First-principles data

HNEt2 adsorbed on Si(100)-(2×1), with one Cl on each dimer atom, molecularly adsorbed at 0.85 per nm² | r²SCAN+rVV10 (remark: not checked against measurements) | adsorption energy (negative if bound) -0.36 eV
octafluorocyclobutane adsorbed on α-cristobalite SiO2(101) with 4.9 Si-CH3 per nm², molecularly adsorbed at 0.61 per nm² | RPBE-D3//r²SCAN+rVV10 (remark: not checked against measurements) | adsorption energy (negative if bound) -0.22 eV
SiCl4 adsorbed on fluorinated α-Al2O3(0001), with 15.3 bridging F per nm², coverage 0.73 per nm², intact | RPA@PBEsol//r²SCAN+rVV10 (remark: not checked against measurements) | adsorption energy (negative if bound) -0.22 eV
HfCp(NMe2)3 adsorbed on hydroxylated monoclinic HfO2(-111), with 2.3 terminal OH and 2.3 bridging OH per nm², molecularly adsorbed at 0.76 per nm² | RPBE-D3//r²SCAN+rVV10 (remark: not checked against measurements) | adsorption energy (negative if bound) -1.14 eV
CH<sub>2</sub>CHCHCCH<sub>2</sub> adsorbate on Mo(111) | RPBE//rev-vdW-DF2 (remark: the same calculation in rev-vdW-DF2 missed its lab check) | adsorption energy (negative if bound) -2.14 eV | formation energy (against CH4(g) and H2(g)) 5.41 eV
MeOH adsorbed on β-Si3N4(0001) with 6.0 F and 6.0 NH per nm², molecularly adsorbed at 0.67 per nm² | rev-vdW-DF2//r²SCAN+rVV10 (remark: not checked against measurements) | adsorption energy (negative if bound) -0.46 eV